w-aluminum nitride, zirconium–magnesium defect pair (Zr_Al–Mg_Al), charge -1, spin 1/2, about Cs symmetry, nucleus: Al with 4 N at 1.87 to 1.88 Å, 2.96 Å from the atom with the most spin, mean of 2 alike; PBEsol on HSE06 geometries (remark: the isotropic part lacks core polarization); ²⁷Al Fermi contact coupling A_iso 17.2 MHz; ²⁷Al anisotropic hyperfine constant b (A∥ = a + 2b) 0.60 MHz
α-Al2O3 (R-3c), interstitial Ta, charge +1, spin 1, about S6 symmetry, nucleus: Al with 6 O at 1.82 to 2.01 Å, 2.87 Å from the atom with the most spin, mean of 6 alike; HSE06 (remark: the isotropic part lacks core polarization); ²⁷Al Fermi contact coupling A_iso 2.12 MHz; ²⁷Al anisotropic hyperfine constant b (A∥ = a + 2b) 0.65 MHz